Computed values

compound, space group, functional, largest atom-resolved magnetic moment [Bohr magnetons], saturation magnetisation μ_0M_s [T]
orthorhombic Ca2Os2O7, "Imm2, No. 44", r2SCAN, 1.22, 0.00